Calculated properties

crystal, space group, system, functional, energy difference ΔE with respect to the unstrained lattice [meV/atom], half-trace of the in-plane stress tensor (compression negative) [GPa]
La₂CoNiCu₂Si₄, #99, (110) plane strained biaxially by +3%, r2SCAN meta-GGA, 17.07, 5.369
W₅Ge₃, #140, (001) plane strained biaxially by -3%, MACE-MPA-0 (machine-learned potential), 48.65, -19.02